Compound  Symmetry  Method  Remark  Mixing energy relative to Ag2Mn2TiSe6 and Li2Mn2TiSe6 in the P-31m structure [meV per atom]
TiMn2AgLiSe6  P312  MS1  doubtful: it includes the strain energy of another functional's geometry  -8.845